ZrMnAl [Amm2, orthorhombic] | r2SCAN+rVV10 | current spin polarization 37 % | square root of the Fermi-surface average of v_F² 2.28 10⁵ m/s | ħω_p (minimum over directions) 1.79 eV | resistivity–mean free path product 27.7 10⁻¹⁶ Ω m² | product of bulk resistivity and mean free path along the most favourable axis 24.9 10⁻¹⁶ Ω m² | resistivity–mean free path product along the least favorable axis 34.2 10⁻¹⁶ Ω m²